Simulation summary

InGaZnO4 (amorphous), O atom (bonded to 1 In and 3 Ga at 1.89 to 2.36 Å), defect-free, quenched sample 6 by LAK on r2SCAN geometries (remark: such values missed their lab check; a learned potential made the glass) → quadrupole coupling C_Q of ¹⁷O -3.18 MHz